Crystal & System & Functional & Remark & Result \\
\hline
vacuum-separated HfO2 (100) slab containing 6 cation planes and constructed from the non-centrosymmetric orthorhombic structure (space group Pca2_1) & polar along c, 1×2 lateral cell, bare faces, 2 Sm for Hf with 1 O vacancy per 51 Å², dopants in the innermost layers & r²SCAN+rVV10 & not checked against measurements; the doped film is only metastable; the k-mesh can miss a band edge; 4f levels left out & ionization energy (IE) on the side with the higher vacuum energy 7.67 eV; ionization potential (IP) at the face with the lower vacuum level 6.96 eV; electron affinity χ on the side with the higher vacuum level 4.31 eV; χ (surface with lower E_vac) 3.60 eV; calculated band gap E_g (counting any surface states) 3.36 eV \\
amorphous In-Ga-Zn oxide (In:Ga:Zn = 2:3:1) & O atom (bonded to 2 Ga; 3.94 Å from the defect) at interstitial H (charge +1; as a hydroxyl; nearest metals Zn at 2.3 Å, Zn at 2.4 Å, Ga at 2.4 Å, Ga at 2.5 Å and In at 3.0 Å) & LAK on r²SCAN geometries & such values missed their lab check; a learned potential made the glass & ¹⁷O QCC (C_Q) -4.43 MHz \\
(2×1) Si0.5Ge0.5(100) with one fluorine atom chemisorbed on each atom of the surface dimers & etch step (*Ge)(*Si)(*SiF)GeF + HF(g) → (*Ge)(*Si)GeF2 + *SiHF (HF breaking the Ge-Si dimer bond), at the reacting Ge, whose initial neighbours F, Si, Si and Ge sit at 1.75, 2.40, 2.47 and 2.44 Å, with cleavage of the 2.47 Å bond, lateral cell area 1.22 nm² & transition-state theory on RPBE//r²SCAN+rVV10 & r2SCAN+rVV10 missed its lab check on barriers; one random arrangement of the alloy & log₁₀ of the barrier-crossing rate (s⁻¹ per free site) from the gas phase at 25 °C and 1 Torr -21.1; log₁₀ of the barrier-crossing rate (s⁻¹ per free site) from the gas phase at 250 °C and 1 Torr -10.7; log₁₀ of the barrier-crossing rate (s⁻¹ per free site) from the gas phase at 600 °C and 1 Torr -5.1 \\
a-In–Ga–Zn–O with cation ratio In:Ga:Zn = 3:1:1 & O atom (bonded to 2 In and 2 Zn; 2.81 Å from the defect) at an O vacancy (charge 0; the missing O was bonded to 2 In and 2 Zn; nearest metals Zn at 1.4 Å, Zn at 1.5 Å, In at 2.4 Å, In at 2.6 Å and Zn at 3.6 Å) & LAK on r²SCAN geometries & such values missed their lab check; a learned potential made the glass & ¹⁷O QCC (C_Q) -2.63 MHz \\
the gas-phase reaction Ti(N(CH3)2)4 + SiH3NHSiH3 → Ti(N(SiH3)2)(N(CH3)2)3 + HN(CH3)2 & second reactant: a molecular model of an imide bridge; surface modeled: silicon nitride & transition-state theory with Eckart tunneling on r²SCAN-D4//ωB97X-D3(BJ) & not checked against measurements; one step's saddle wasn't found in DFT & log10 of the bimolecular rate constant in cm³/(molecule·s) at 100 °C (high-pressure limit) -20.4; log10 of the bimolecular rate constant in cm³/(molecule·s) at 200 °C (high-pressure limit) -19.5; log10 of the bimolecular rate constant in cm³/(molecule·s) at 300 °C (high-pressure limit) -18.8; log10 of the bimolecular rate constant in cm³/(molecule·s) at 400 °C (high-pressure limit) -18.4 \\
AlN & Sr_{Al} center, charge 0, spin 1/2, about Cs symmetry, nucleus: Al with 4 N at 1.87 to 1.90 Å, 4.48 Å from the atom with the most spin, mean of 2 alike & DD-PBE0 on HSE06 geometries & the isotropic part lacks core polarization & isotropic ²⁷Al HFCC 4.15 MHz; ²⁷Al dipolar hyperfine coupling b (A_∥ = a_iso + 2b) 1.68 MHz \\
amorphous ternary oxide containing gallium and zinc in a mole ratio of 2 to 1 & O atom (bonded to 2 Ga and 1 Zn at 1.88 to 2.03 Å), defect-free quenched configuration #3 & HSE06 on r²SCAN geometries & such values missed their lab check; a learned potential made the glass & ¹⁷O QCC (C_Q) 5.75 MHz \\
low-density amorphous InGaZnO4 (5.53 g/cm³) & In atom (bonded to 5 O; 2.36 Å from the defect) at an O vacancy (charge +2; the missing O was bonded to 1 In, 1 Ga and 2 Zn; nearest metals Zn at 1.5 Å, Ga at 2.3 Å, In at 2.4 Å, Ga at 3.2 Å and Zn at 3.3 Å) & LAK on r²SCAN geometries & such values missed their lab check, which had only other elements; a learned potential made the glass & C_Q(¹¹⁵In) 378 MHz \\